We ran r²SCAN+rVV10 on Sr2InSbS5 (Cmc2_1) and found that its effective mass of electrons along the crystallographic a axis is 0.21 mₑ, its electron effective mass along [001] is 1.2 mₑ and its electron effective mass m_e* along the b direction is 2.0 mₑ.
When Nb12Zn3Al (Pmmm) is calculated with r²SCAN, the ΔE_f is -0.07 eV per atom.
When YRu2AlC (Cmcm) is calculated with r²SCAN, the bare plasma frequency ω_pl is 3.53 eV, the square root of the mean-square Fermi velocity is 3.02 ×10⁵ m/s, the bulk resistivity × electron mean free path is 12.7 ×10⁻¹⁶ Ω m², the minimum plasma frequency is 2.23 eV, the maximum plasma frequency is 4.27 eV and the resistivity–mean free path product along the best axis is 8.52 ×10⁻¹⁶ Ω m².
When NaLiCO3 (P-62m) is calculated with r²SCAN shifted to the HSE06 gap, the ordinary refractive index at 589 nm is 1.57 and the refractive index for 589 nm light polarised parallel to the c-axis is 1.41.
We ran r²SCAN with spin–orbit coupling on ZrF4 (P42/m) and found that its valence-band spin-splitting energy is 0.00 meV, its valence-band linear Rashba/Dresselhaus spin-splitting coefficient is 0.00 eV Å, its conduction band spin-splitting energy is 0.00 meV and its linear spin-splitting coefficient of the conduction band is 0.00 eV Å.
When Nb5Mo4Ru (P4/mmm) is calculated with r²SCAN, the imaginary part of the interband dielectric function at 3 eV is 21 and the imaginary part of the interband dielectric function at 5 eV is 20.
When Sr2Ni2In (Immm) is calculated with r²SCAN, the Fermi-level DOS projected onto Sr 4d orbitals (per eV per Sr atom) is 0.41, the Fermi-level DOS projected onto Ni 3d orbitals (per eV per Ni atom) is 0.69, the Fermi-level DOS projected onto In 5s orbitals (per eV per In atom) is 0.040 and the Fermi-level DOS projected onto In 5p orbitals (per eV per In atom) is 0.84.
When SrSi6N8 (Imm2) is calculated with r²SCAN, the energy separation ΔE to the next valence band is 0.43 eV.